Calculated properties

Crystal; Space group; System; Functional; Adsorption energy of H2O on a metal or metalloid ion [eV]; Adsorption energy of NH3 on a metal or metalloid ion [eV]; Adsorption energy of H2O on a metal or metalloid ion less that of NH3 [eV]
TiMnBa2O6; R-3m; (01-18) surface plane; r2SCAN+U; -0.78; -0.66; -0.12